DFT results

1. 4H-SiC in P63mc, Ir on Si's site, 4H polytype, charge -1, spin 1, on the hexagonal site of Si, about Cs symmetry, nucleus: C with 4 Si at 1.88 to 1.90 Å, 4.75 Å from the atom with the most spin: HSE06 hybrid DFT (remark: the ground state is unsure) isotropic ¹³C hyperfine coupling a 10.3 MHz, axial ¹³C hyperfine coupling b (A∥ = a + 2b) 0.99 MHz, net spin on the atom (in its Voronoi cell) 0.021 electrons, net s spin on the atom (in its PAW sphere) 0.003 electrons, net p spin on the atom (in its PAW sphere) 0.010 electrons
2. diamond (carbon), B–Sn defect pair (B_C–Sn_C), charge 0, spin 1/2, about C3v symmetry, nucleus: C with 1 B at 1.54 Å, 3 C at 1.54 to 1.55 Å and 1 Sn at 2.56 Å, 1.54 Å from the atom with the most spin, mean of 3 alike: HSE06 hybrid DFT isotropic ¹³C hyperfine coupling a -6.55 MHz, axial ¹³C hyperfine coupling b (A∥ = a + 2b) 4.10 MHz, net spin on the atom (in its Voronoi cell) 0.029 electrons, net s spin on the atom (in its PAW sphere) -0.001 electrons, net p spin on the atom (in its PAW sphere) 0.012 electrons